Calculations on W2MnCr3 (space group Amm2) with DFT-PBEsol (remark: without LO-TO splitting) yield a highest zone-center phonon frequency of 308 cm-1. With DFT-HSE06, we obtain for MgY₃N (space group Pmmm) (remark: without LO-TO splitting) a highest zone-center phonon frequency of 367 cm-1. Calculations on AuCuGa₂Se₄ (space group I-4) with DFT-r2SCAN (remark: without LO-TO splitting) yield a highest zone-center phonon frequency of 249 cm-1. With DFT-r2SCAN, we obtain for Li₂HgBr₄ (space group I-42m) (remark: without LO-TO splitting) a highest zone-center phonon frequency of 317 cm-1. With HSE12, we obtain for LaCo₂Ge₂ (space group I4/mmm) (remark: without LO-TO splitting) a highest zone-center phonon frequency of 297 cm-1. Calculations on FrYSe₂ (space group R-3m) (ε = +1.6% along [11-20], all other strain components zero) with DFT-PBEsol (remark: without LO-TO splitting) yield a highest zone-center phonon frequency of 196 cm-1. With PET-OMat-S (machine-learned potential), we obtain for NbRuIrCo (space group Pmmm) (under 4.5 GPa pressure) (remark: without LO-TO splitting) a highest zone-center phonon frequency of 214 cm-1. With DFT-PBEsol, we obtain for AcLuS3 (space group Cmcm) (remark: without LO-TO splitting) a highest zone-center phonon frequency of 353 cm-1. With DFT-PBEsol, we obtain for Sn (space group P21/m) (remark: without LO-TO splitting) a highest zone-center phonon frequency of 199 cm-1. As measured, Sn (β-Sn, I41/amd) has a highest zone-centre phonon of 132.5 cm⁻¹ (Γ5 mode, neutron scattering). Calculations on LaOI (space group P4/nmm) with rev-vdW-DF2 (remark: without LO-TO splitting) yield a highest zone-center phonon frequency of 449 cm-1. With DFT-PBEsol, we obtain for InSi₂ (space group R-3m) (remark: without LO-TO splitting) a highest zone-center phonon frequency of 427 cm-1. Calculations on HgCdS2 (space group Cm) with DFT-HSE06 (remark: without LO-TO splitting) yield a highest zone-center phonon frequency of 294 cm-1. With DFT-PBEsol, we obtain for YTlSSe (space group P-6m2) (remark: without LO-TO splitting) a highest zone-center phonon frequency of 280 cm-1. Calculations on InAl3Sb4 (space group Pmm2) (-0.8% uniaxial strain along [100]) with DFT-PBEsol (remark: without LO-TO splitting) yield a highest zone-center phonon frequency of 326 cm-1. Calculations on Pt3InSb (space group P-6m2) with MACE-MPA-0 (machine-learned potential) (remark: without LO-TO splitting) yield a highest zone-center phonon frequency of 194 cm-1. With PET-OMAD-S (machine-learned potential), we obtain for AuCuIn₂S₄ (space group I-4) (remark: without LO-TO splitting) a highest zone-center phonon frequency of 306 cm-1. With DFT-PBEsol, we obtain for Cu₂HgGeSe₂Te₂ (space group Fmm2) (+1.6% (010) biaxial strain, out-of-plane dimension fixed) (remark: without LO-TO splitting) a highest zone-center phonon frequency of 226 cm-1. Calculations on Sr₆S₅Se (space group C2/m) with MACE-MPA-0 (machine-learned potential) (remark: without LO-TO splitting) yield a highest zone-center phonon frequency of 220 cm-1. With r2SCAN+D3(BJ), we obtain for AgAlP2Se5S (space group P1) (remark: without LO-TO splitting) a highest zone-center phonon frequency of 526 cm-1. Calculations on La2AuGe (space group Fm-3m) with DFT-PBEsol (remark: without LO-TO splitting) yield a highest zone-center phonon frequency of 124 cm-1. Calculations on Ac₂YTl₃Te₆ (space group C2/m) (under biaxial strain of +2% in the (010) plane) with DFT-PBEsol (remark: without LO-TO splitting) yield a highest zone-center phonon frequency of 140 cm-1. With DFT-PBEsol, we obtain for K₃Sc₃Se₂STe₃ (space group Cm) (+1.6% uniaxial strain parallel to [100]) (remark: without LO-TO splitting) a highest zone-center phonon frequency of 268 cm-1. Calculations on NbTiPtSe6 (space group P3m1) with r2SCAN+D3(BJ) (remark: without LO-TO splitting) yield a highest zone-center phonon frequency of 310 cm-1. Calculations on LaZrCo₂Ge₂ (space group P-3m1) with DFT-PBEsol (remark: without LO-TO splitting) yield a highest zone-center phonon frequency of 237 cm-1. With DFT-PBEsol, we obtain for CoNiTe₂O₂ (space group P4mm) (under biaxial strain of +2.4% in the (001) plane) (remark: without LO-TO splitting) a highest zone-center phonon frequency of 518 cm-1. Calculations on NbV₃Ni₈ (space group Immm) (under biaxial strain of -0.5% in the (001) plane) with DFT-r2SCAN (remark: without LO-TO splitting) yield a highest zone-center phonon frequency of 291 cm-1. With PET-OMAD-S (machine-learned potential), we obtain for In₅P₂As₂Sb (space group Cm) (-0.8% uniaxial strain parallel to [100]) (remark: without LO-TO splitting) a highest zone-center phonon frequency of 311 cm-1. Calculations on Ti₂VCN₂ (space group I4/mmm) with PET-OMAD-S (machine-learned potential) (remark: without LO-TO splitting) yield a highest zone-center phonon frequency of 710 cm-1. With DFT-PBEsol, we obtain for Ge₂C (space group I-4m2) (remark: without LO-TO splitting) a highest zone-center phonon frequency of 633 cm-1. Calculations on TaRu₂Al (space group I-4m2) with MACE-MPA-0 (machine-learned potential) (remark: without LO-TO splitting) yield a highest zone-center phonon frequency of 269 cm-1. With WC, we obtain for Sr₃In₄ (space group Immm) (remark: doubtful: it relaxed to a cell whose proportions differ from the given one's by over 8%; without LO-TO splitting) a highest zone-center phonon frequency of 159 cm-1. With DFT-r2SCAN, we obtain for Ti₄Pt₄Pb₃Si (space group Amm2) (remark: without LO-TO splitting) a highest zone-center phonon frequency of 325 cm-1.